We ran r2SCAN on lead selenide (P6_3/mmc) and found that its shear modulus (VRH average) is 24.91 GPa, its VRH Young's modulus is 64.14 GPa, its second-order elastic constant C11 is 68.80 GPa, its second-order elastic constant C12 is 34.40 GPa, its second-order elastic constant C13 is 38.90 GPa and its second-order elastic constant C33 is 98.55 GPa. As measured, PbSe (Fm-3m) has a Young's modulus of 65.2 GPa (300 K, from measured sound speeds, ultrasonic pulse-echo). As measured, PbSe (rock salt, Fm-3m) has a shear modulus of 25.3 GPa (ultrasonic sound velocity).

We ran PBEsol on CsNa2As (R-3m) and found that its shear modulus (VRH average) is 9.52 GPa, its VRH Young's modulus is 22.92 GPa, its second-order elastic constant C11 is 46.72 GPa, its second-order elastic constant C12 is 11.25 GPa, its second-order elastic constant C13 is 1.66 GPa and its second-order elastic constant C33 is 14.77 GPa.

When BaSb (P-6m2) is calculated with r2SCAN, the shear modulus (VRH average) is 15.54 GPa, the VRH Young's modulus is 39.56 GPa, the second-order elastic constant C11 is 53.12 GPa, the second-order elastic constant C12 is 29.06 GPa and the second-order elastic constant C13 is 11.96 GPa.

When B5N2P2Sb (R3m) is calculated with PET-OMat-S (machine-learned potential), the shear modulus (VRH average) is 43.62 GPa, the VRH Young's modulus is 119.8 GPa, the second-order elastic constant C11 is 180.2 GPa, the second-order elastic constant C12 is 154.4 GPa, the second-order elastic constant C13 is 98.20 GPa and the second-order elastic constant C33 is 374.6 GPa.

When Mg3ZnGa2Al3 (P-62m) is calculated with SevenNet-0 (machine-learned potential), the shear modulus (VRH average) is 12.88 GPa, the VRH Young's modulus is 36.05 GPa, the second-order elastic constant C11 is 81.58 GPa, the second-order elastic constant C12 is 50.79 GPa, the second-order elastic constant C13 is 49.40 GPa and the second-order elastic constant C33 is 74.44 GPa.

When Ca9Te2Se (C2/m) is calculated with MACE-MPA-0 (machine-learned potential), the shear modulus (VRH average) is 8.66 GPa, the VRH Young's modulus is 22.84 GPa, the isotropic Poisson ratio (VRH) is 0.319, the longitudinal acoustic velocity (polycrystalline average) is 3.642 km s⁻¹, the transverse wave speed cT in a polycrystalline solid is 1.879 km s⁻¹ and the ΘD (elastic) is 184.4 K.

When Fr2Ga2As2O (C2/m) is calculated with PET-MAD-S 1.6 (machine-learned potential), the shear modulus (VRH average) is 16.75 GPa, the VRH Young's modulus is 41.58 GPa, the isotropic Poisson ratio (VRH) is 0.241, the longitudinal acoustic velocity (polycrystalline average) is 2.781 km s⁻¹, the transverse wave speed cT in a polycrystalline solid is 1.624 km s⁻¹ and the ΘD (elastic) is 176.4 K.

We ran PET-OMat-S (machine-learned potential) on MgIr2Sn2 (P-3m1) and found that its shear modulus (VRH average) is 51.20 GPa, its VRH Young's modulus is 134.2 GPa, its second-order elastic constant C11 is 171.3 GPa, its second-order elastic constant C12 is 80.71 GPa, its second-order elastic constant C13 is 81.66 GPa and its second-order elastic constant C33 is 241.1 GPa.